First-principles data

LAK on r2SCAN geometries predicts that a Ga atom (neighbours O at 1.92, 1.95, 2.06 and 2.09 Å; H at 1.54 Å; nearest metal Ga at 3.02 Å; 1.54 Å from the defect) at an O vacancy holding one H (charge -1; as H on metal; the missing O was bonded to 3 Ga; nearest metals Ga at 1.6 Å, Ga at 1.7 Å, Ga at 2.1 Å, Ga at 3.2 Å and Ga at 3.6 Å) in amorphous Ga-Zn oxide (Ga:Zn = 5:1) (remark: such values missed their lab check; a learned potential made the glass; metals trap two of the electrons; the sign means little, as η is near 1) has a ⁷¹Ga quadrupole coupling constant (C_Q) of 22.0 MHz and an electric-field-gradient (EFG) asymmetry η of 0.96.
DD-RSH-CAM predicts that O on As's site in Al2SbAs in P-4m2 (an ordered alloy) (remark: spin-orbit coupling matters here, and is left out; this method missed its lab check) has a (1+/1−) transition level above the valence band of 0.75 eV and a (1+/1−) transition level below the conduction band of 0.67 eV.
r2SCAN-D4/SMD//B3LYP-D4 gives the aqueous GeH$_{2}$(OH)-SeGeH$_{3}$ + HCl reaction (Ge–Se cleavage, GeSe cluster model) (3 extra explicit H2O, [preassociated etchant] = 1 M, associative mechanism) (remark: this method missed its lab check) a Gibbs free energy of association of the separated reactants into the reactant complex at 25 °C of 11.3 kJ/mol, a Gibbs free energy of the intermediate (adduct) relative to the separated reactants at 25 °C of 41.6 kJ/mol, a ΔG of TS2 vs. separated reactants (Ge–Se cleavage, 25 °C) of 58.8 kJ/mol and a Gibbs free energy of the product complex relative to the separated reactants at 25 °C of 35.2 kJ/mol.
PBEsol on r2SCAN geometries predicts that Zr replacing Ru in RuTi in No. 221 (rich limits from the elemental reference phases or the onset of spontaneous vacancy formation, neglecting secondary compound phases) (remark: not checked against measurements; may not be converged with the cell's size) has a heat of solution of bulk zirconium at the Ru-rich limit of 2.60 eV and a heat of solution of bulk zirconium at the Ti-rich limit of 1.10 eV.